Calculated properties

Compound, Space group, Functional, Result, measured
Cu₂GeTe₂Se, No. 9, r²SCAN, mass density 5.90 g/cm3; signed distance to the hull of all other phases (positive above) 38 meV/atom; cohesive energy E_c 3.27 eV atom⁻¹, -
yttrium scandium gallium oxide Y₂Sc₂Ga₂O, No. 139, r²SCAN, mass density 4.95 g/cm3; signed distance to the hull of all other phases (positive above) -59 meV/atom; cohesive energy E_c 5.01 eV atom⁻¹; density of states at the Fermi energy 0.21 per eV per atom, -
hafnium tantalum carbide HfTaC₂, No. 166, r²SCAN, mass density 13.58 g/cm3; signed distance to the hull of all other phases (positive above) -15 meV/atom; cohesive energy E_c 8.32 eV atom⁻¹; density of states at the Fermi energy 0.27 per eV per atom, "Ta0.5Hf0.5C (alloy, rock salt, Fm-3m): density = 13.6 g/cm³ (X-ray diffraction)"
cubic cesium silver antimony chloride, -, rev-vdW-DF2, mass density 3.87 g/cm3; signed distance to the hull of all other phases (positive above) -9 meV/atom, -
WTeSe, No. 164, r²SCAN+D4, mass density 9.29 g/cm3, -
beta-AgVO3, Cm, r²SCAN+rVV10, mass density 5.62 g/cm3; signed distance to the hull of all other phases (positive above) -14 meV/atom; cohesive energy E_c 5.21 eV atom⁻¹, AgVO3 (orthorhombic): density = 5200 kg/m³
Sr2Bi2S5, P-3m1, r²SCAN+rVV10, mass density 5.22 g/cm3; signed distance to the hull of all other phases (positive above) 57 meV/atom; cohesive energy E_c 4.02 eV atom⁻¹, -
Ag-In-Sn compound Ag₅InSn, No. 15, r²SCAN, mass density 9.54 g/cm3; signed distance to the hull of all other phases (positive above) 42 meV/atom; cohesive energy E_c 2.85 eV atom⁻¹; density of states at the Fermi energy 0.27 per eV per atom, -